{"formula": "4H-silicon carbide", "sg": "P6_3mc, no. 186", "case": "Mg-on-Si substitution paired with a Mg-on-Si substitution (Mg_Si–Mg_Si), both defects at cubic (k) sites of the Si sublattice, net magnetic moment 2 μB when the charge is -2 and 1 μB when it is -3", "xc": "HSE", "remark": "the spin is unsure; the pair isn't bound at some charges; such values missed their lab check", "energy released on relaxing charge state -2 from the equilibrium geometry of charge state -3 to its own [eV]": 0.24, "SHR in charge state -2, from the geometry of charge state -3": 3.4, "effective phonon frequency ħΩ for charge state -2 in the -2/-3 configuration coordinate diagram [meV]": 57, "energy released on relaxing charge state -3 from the equilibrium geometry of charge state -2 to its own [eV]": 0.37, "SHR in charge state -3, from the geometry of charge state -2": 4.9, "effective phonon frequency ħΩ for charge state -3 in the -2/-3 configuration coordinate diagram [meV]": 67}
{"formula": "α-quartz silica", "case": "interstitial F paired with a N-on-O substitution (F_i–N_O), μ_tot(q = +1) = 1 μB, μ_tot(q = 0) = 0 μB", "xc": "DD-r²SCAN", "remark": "such values missed their lab check", "energy released on relaxing charge state +1 from the equilibrium geometry of charge state 0 to its own [eV]": 1.62, "SHR in charge state +1, from the geometry of charge state 0": 29, "effective phonon frequency ħΩ for charge state +1 in the +1/0 configuration coordinate diagram [meV]": 49, "energy released on relaxing charge state 0 from the equilibrium geometry of charge state +1 to its own [eV]": 1.73, "SHR in charge state 0, from the geometry of charge state +1": 27, "effective phonon frequency ħΩ for charge state 0 in the +1/0 configuration coordinate diagram [meV]": 57}
{"formula": "β-gallium oxide", "sg": "C2/m, no. 12", "case": "B-on-Ga substitution (B_Ga), Wyckoff letter i, multiplicity 4, bonded to 4 O, mean bond length 1.85 Å", "xc": "r²SCAN with HSE06 band edges + a polaron self-interaction correction", "structural relaxation energy after a defect of charge +1 captures an electron [eV]": 1.14, "HR factor S, lower limit (e⁻ capture, charge state +1)": 18.2, "classical electron capture barrier ΔEb (initial charge +1) [eV]": 0.80, "FWHM at 300 K of the luminescence from electron capture by a centre of charge +1 [eV]": 0.69}